Calculated properties

(120)-oriented ordered Ga0.25Al0.75N surface in Pmn2_1 by DFT-r2SCAN => surface energy 2.32 J/m²
Ti2C in I41/amd, (100) surface by DFT-r2SCAN => surface energy 1.95 J/m²